DFT results

With r²SCAN on r²SCAN+rVV10 geometries, we obtain for a surface O atom (bonded to 3 Al, and to Hf of the adsorbate; 1.7 Å below the adsorbate-free surface's top heavy atom) beside intact adsorbed HfI4 on Al<sub>2</sub>O<sub>3</sub> (amorphous, 7.2 surface OH per nm²) (adsorption density 0.90 nm⁻²) (remark: one small patch, and a learned potential made the glass; the surface is metastable, as it has a lower form; a bond of the surface opens) a ground-state q<sub>Bader</sub>(O) of -1.60 e and a Q<sub>Bader</sub> of O (final state, incl. core-hole charge) of -0.94 e.